Computed values

Crystal, Space group, Functional, ΔE_f [eV per atom]
TaV2P, Cmcm, r2SCAN, -0.8